DFT results

crystal; case; theory; remark; A_iso(⁶⁹Ga) [MHz]; Ga-69 dipolar hyperfine constant A_dip (A∥ = A_iso + 2A_dip) [MHz]
hexagonal gallium nitride; (Be_Ga–Zn_Ga) defect complex, charge -1, spin 1/2, about C1 symmetry, nucleus: Ga with 4 N at 1.95 to 1.97 Å, 4.59 Å from the atom with the most spin; PBEsol on HSE06 geometries; the isotropic part lacks core polarization; 1.97; 4.60